DFT results

Li on Cd's site in wurtzite CdSe (P63mc) was studied in DFT-HSE06, where its d_min(Li–Se), q = +1 equals 2.41 Å and its Li off-site displacement, q = +1 equals 0.49 Å.